Calculated properties

* HfNbMnFe in P4mm: r²SCAN shear modulus 90.6 GPa, Young's modulus (Y) 234 GPa, ν 0.29, crystallographic density D_x 10.7 g cm⁻³, bulk modulus B 186 GPa, universal anisotropy factor A_U 0.63
* Ba3Cu3Si2 in R-3m: r²SCAN shear modulus 19.0 GPa, Young's modulus (Y) 50.1 GPa, ν 0.32, crystallographic density D_x 5.52 g cm⁻³, bulk modulus B 45.2 GPa, universal anisotropy factor A_U 3.4